Mn2FeZn (P4mm) was studied in r²SCAN, where its nearest neighbours (Fe–Zn) equals 2.64 Å, its nearest neighbours (Mn–Fe) equals 2.65 Å and its nearest neighbours (Mn–Mn) equals 2.67 Å. Within r²SCAN, Nd2Mo4O15 (P-1) is found to have a nearest neighbours (Mo–O) of 1.68 Å and a nearest neighbours (Nd–O) of 2.35 Å. C3H6BiI2NS2 (C2/c) was studied in r2SCAN+rVV10, where its nearest neighbours (H–C) equals 1.09 Å, its nearest neighbours (N–C) equals 1.32 Å, its nearest neighbours (C–S) equals 1.73 Å, its nearest neighbours (Bi–S) equals 2.66 Å and its nearest neighbours (Bi–I) equals 3.09 Å. RbPt2S3 (R-3m) was studied in r²SCAN, where its nearest neighbours (Pt–S) equals 2.34 Å and its nearest neighbours (Rb–S) equals 3.45 Å. Within r²SCAN, SrTi2N3 (Immm) is found to have a nearest neighbours (Ti–N) of 1.95 Å and a nearest neighbours (Sr–N) of 2.71 Å. Within r2SCAN+U+rVV10, Rb3CuHg2Cl9 (C2/m) is found to have a nearest neighbours (Cu–Cl) of 2.31 Å, a nearest neighbours (Hg–Cl) of 2.47 Å and a nearest neighbours (Rb–Cl) of 3.25 Å. Ni7Zn2Ga3 (Fmmm) was studied in r²SCAN, where its nearest neighbours (Ni–Ga) equals 2.46 Å, its nearest neighbours (Ni–Ni) equals 2.48 Å and its nearest neighbours (Ni–Zn) equals 2.48 Å. Within r²SCAN, SrAg7Zn5 (Imm2) is found to have a nearest neighbours (Zn–Zn) of 2.60 Å, a nearest neighbours (Ag–Zn) of 2.68 Å, a nearest neighbours (Ag–Ag) of 2.79 Å and a nearest neighbours (Sr–Ag) of 3.26 Å. MnGe2Cl6 (C2/m) was studied in r2SCAN+U+rVV10, where its nearest neighbours (Mn–Cl) equals 2.44 Å and its nearest neighbours (Ge–Cl) equals 2.47 Å. Within r²SCAN, Ca2Ir4GaP3 (P-4m2) is found to have a nearest neighbours (Ir–P) of 2.27 Å, a nearest neighbours (Ir–Ga) of 2.44 Å and a nearest neighbours (Ca–Ir) of 3.08 Å. RbCu2VS4 (Ama2) was studied in r²SCAN, where its nearest neighbours (V–S) equals 2.15 Å, its nearest neighbours (Cu–S) equals 2.28 Å and its nearest neighbours (Rb–S) equals 3.40 Å. Na2Np2O7 (P21/c) was studied in r²SCAN, where its nearest neighbours (Np–O) equals 1.83 Å and its nearest neighbours (Na–O) equals 2.45 Å.